Computed values

[PBEsol + SOC] PdBi (space group P6_3/mmc, #194): superconducting temperature at other mu star (0.10) = 0.70 K, superconducting temperature at other mu star (0.16) = 0.16 K
[r²SCAN + SOC] Ca5Te4S (space group Immm, #71), holes: Seebeck coefficient at 900 K (doping 1e+18 per cm³) = 569 μV/K, Seebeck coefficient at 900 K (doping 1e+19 per cm³) = 373 μV/K, Seebeck coefficient at 900 K (doping 1e+20 per cm³) = 196 μV/K, Seebeck coefficient at 900 K (doping 1e+21 per cm³) = 70 μV/K
[r²SCAN + SOC] BaBiAlS4 (space group P21/m): undoped conductivity over relaxation time (900 K) = 0.00011 ×10¹⁸ per Ω m s
[DFT-r2SCAN] TlAsF6 (space group R-3): static permittivity = 9.0
[DFT-HSE06] AgFeF4 (space group Cmcm, #63): electronic permittivity = 2.65, refractive index = 1.63, birefringence = 0.023, reflectance below the gap = 0.057, electronic polarisability = 7.00 Å³ per formula unit
[DFT-r2SCAN] Ti3O3N2 (space group Cmc2_1, #36): highest phonon frequency = 903 cm-1, highest longitudinal phonon frequency at gamma = 903 cm-1, mean phonon frequency = 406 cm-1, Debye temperature of the mean phonon frequency = 780 K, widest phonon gap = 0 cm-1, zero point energy = 75.6 meV/atom
[r²SCAN+U] MgTiW(PO4)3 (space group Cc): rms displacement at 298 K (O, a) = 0.099 Å, rms displacement at 298 K (O, b) = 0.099 Å, rms displacement at 298 K (O, c) = 0.100 Å
[r²SCAN+U] TiTa3O6 (space group R-3): highest phonon frequency = 753 cm-1, highest longitudinal phonon frequency at gamma = 752 cm-1, mean phonon frequency = 355 cm-1, Debye temperature of the mean phonon frequency = 681 K, widest phonon gap = 54 cm-1, zero point energy = 66.0 meV/atom
[DFT-r2SCAN] BaGe(BO3)2 (space group R-3), at 600 K: frequency below which heat is carried (50%) = 63 cm-1, frequency below which heat is carried (90%) = 283 cm-1
[DFT-r2SCAN] half-Heusler TiCoAs: rms displacement along one axis at 0 K (Ti) = 0.039 Å, rms displacement along one axis at 0 K (Co) = 0.037 Å, rms displacement along one axis at 0 K (As) = 0.035 Å
[HSE06 + SOC] Cs3(NH3)4F3 (space group I-43d), holes (remark: The holes are so heavy that they may hop rather than move in bands, which the calculation assumes): Seebeck coefficient at 900 K (doping 1e+18 per cm³) = 840 μV/K, Seebeck coefficient at 900 K (doping 1e+19 per cm³) = 641 μV/K, Seebeck coefficient at 900 K (doping 1e+20 per cm³) = 442 μV/K, Seebeck coefficient at 900 K (doping 1e+21 per cm³) = 242 μV/K
[r²SCAN + SOC] Ag3In(AsO4)2 (space group C2/m, #12), holes (remark: The undoped crystal's own electrons and holes change the coefficient by 10 μV/K or more up to 10¹⁸ per cm³ at 600 K and up to 10¹⁹ at 900 K, and the second set's often at heavier doping and lower temperature too. Those values, of which some even have their sign reversed, hang on the gap, and on giving electrons and holes the same relaxation time. r2SCAN usually makes a gap too narrow. HSE06 gives these bands a gap of 2.00 eV): highest power factor over relaxation time (300 K) = 10 ×10¹⁰ W/(m K² s), highest power factor over relaxation time (600 K) = 12 ×10¹⁰ W/(m K² s), highest power factor over relaxation time (900 K) = 11 ×10¹⁰ W/(m K² s)